{"compound": "Al2As5GaIn2", "space_group": "I-4m2, tetragonal", "system": "on the lattice of In2GaAl2P5", "method": "TPSSh", "theoretical E_gap [eV]": 1.7}
{"compound": "HfS4Zr", "space_group": "P2/m, monoclinic", "system": "-3% uniaxial strain along [010]", "method": "HSE06+D3", "theoretical E_gap [eV]": 1.5}
{"compound": "C4MoSiV2", "space_group": "P3m1, trigonal", "system": "-1.5% biaxial strain in the (0001) plane, other dimensions held", "method": "PBEsol", "theoretical E_gap [eV]": 0.0}
{"compound": "C2Hf4InZn", "space_group": "P-6m2, hexagonal", "method": "HISS", "theoretical E_gap [eV]": 0.0}
{"compound": "KSScSe", "space_group": "P3m1, trigonal", "method": "HSE06", "theoretical E_gap [eV]": 2.8}
{"compound": "AuWZr2", "space_group": "Fm-3m, cubic", "method": "HSE12s", "theoretical E_gap [eV]": 0.0}
{"compound": "F6RaRb", "space_group": "Pm-3, cubic", "system": "+2% uniaxial strain along [001]", "method": "vdW-DF-cx", "theoretical E_gap [eV]": 0.0}
{"compound": "Ba4Sr2Te3S3", "space_group": "Cm", "method": "SOGGA11-X", "theoretical E_gap [eV]": 4.1}